Hf6N2O [P-31m] was studied in MACE-MPA-0 (machine-learned potential) (remark: without LO-TO splitting), where its maximum zone-center phonon frequency (no LO-TO splitting) equals 472 cm-1.